Computed values

CsO3Cl (space group R3m), (11-20) biaxial strain, ε = -1.5% by PBE => perpendicular strain ε⊥ along the (11-20) normal 1.085 %
Cu2CdSn (space group P-6m2), -1.2% biaxial strain in the (11-20) plane by PBE => perpendicular strain ε⊥ along the (11-20) normal 1.823 %
ordered Hf0.5Zr0.5N (space group P-6m2), (11-20) biaxial strain, ε = +1.5% by PBE => perpendicular strain ε⊥ along the (11-20) normal -0.779 %
Co3Cu (space group P-3m1), (11-20) biaxial strain, ε = -1.5% by PBEsol => perpendicular strain ε⊥ along the (11-20) normal 1.304 %
ordered Mg0.5Zn0.5O (space group P3m1), (11-20) biaxial strain, ε = +1% by PBEsol => perpendicular strain ε⊥ along the (11-20) normal -1.031 %
NbZr2O6 (space group P-3m1), (11-20) biaxial strain, ε = -0.5% by PBE => perpendicular strain ε⊥ along the (11-20) normal 0.510 %
211 MAX phase Nb2AlC, (11-20) biaxial strain, ε = -1% by PBE => perpendicular strain ε⊥ along the (11-20) normal 0.713 %
YZn3PAs2 (space group P-6m2), +1.5% biaxial strain in the (11-20) plane by LDA => perpendicular strain ε⊥ along the (11-20) normal -1.329 %